DFT results

RPBE predicts that P substituting for Al at the Σ9 (221)[1-10] symmetric tilt grain boundary in CsCl-type RuAl (1.25 solute atoms per nm²) (remark: not checked against measurements) has an E_seg at the most stable site vs. the same site type in bulk RuAl (negative if bound) of -0.62 eV.